Computed values

At the GGA-PBEsol level, the (100) facet of strontium magnesium tungstate (Sr2MgWO6) in I4/m, no. 87 (t_film = 11.0 Å) (remark: doubtful: it includes the strain energy of another functional's geometry) shows a surface energy of 1.4 J/m².